Computed values

Calculations on orthorhombic AuClF₂ [Pnna] with r2SCAN with spin–orbit coupling yield a valence spin splitting of 0.00 meV, a valence spin splitting coefficient α of 0.00 eV Å, a conduction spin splitting of 0.00 meV and a conduction spin splitting coefficient α of 0.00 eV Å.
Calculations on Rh2Te [Pnma] with r²SCAN yield an electrons per atom (filled shells, Rh 4d) of 8.5, a band centre from the Fermi level (filled shells, Rh 4d) of -2.37 eV, an electrons per atom (filled shells, Te 5s) of 1.6, a band centre from the Fermi level (filled shells, Te 5s) of -13.35 eV, an electrons per atom (filled shells, Te 5p) of 3.8 and a band centre from the Fermi level (filled shells, Te 5p) of -5.73 eV.